Simulation summary

MoCl5 adsorbed on a full inhibitor layer of CF3COOH (bound by CF3COOH + OH* → C2O2F3* + H2O; 3.4 per nm²), less one molecule per cell, on amorphous SiO2 with 4.1×10¹⁴ OH/cm² (cell footprint 1.45 nm²) was studied in rev-vdW-DF2//r²SCAN+rVV10 (remark: not checked against measurements; one patch of a glass that a learned potential made; the slab has a lower form), where its molecular E_ads, negative for exothermic adsorption equals -0.58 eV.